Computed values

SiMe4 adsorbed on α-cristobalite SiO2(101) with 2.4 OSiMe3 and 2.4 OH per nm² (coverage 0.61 per nm², intact) was studied in HSE06-D3//r2SCAN+rVV10 (remark: not checked against measurements; distant slab atoms move, so it may depend on the cell's size; one of several forms of this termination), where its adsorption energy (negative if bound) equals -0.41 eV.
Within ωB97M-V//r2SCAN+rVV10, CO2 adsorbed on bare Si(100), with buckled dimers (p(2×2)) (coverage 0.85 per nm², intact) (remark: the same calculation in r2SCAN+rVV10 missed its lab check) is found to have an adsorption energy (negative if bound) of -1.28 eV.
Within r2SCAN+rVV10, SiCl4 adsorbate on hydroxylated α-phase Al2O3(0001) with surface densities of 5.1 nm⁻² terminal OH and 5.1 nm⁻² bridging OH (coverage 0.73 per nm², intact) (remark: not checked against measurements; at best metastable, as a reacted form is lower in r2SCAN+rVV10) is found to have an adsorption energy (negative if bound) of -0.41 eV.
CH2 adsorbed on amorphous HfO2 with 6.7 OH per nm² (coverage 0.84 per nm², intact) was studied in RPBE-D3//r2SCAN+rVV10 (remark: not checked against measurements; one small patch, and a learned potential made the glass; at best metastable, as a reacted form is lower in r2SCAN+rVV10; a bond of the surface opens), where its adsorption energy (negative if bound) equals -2.37 eV.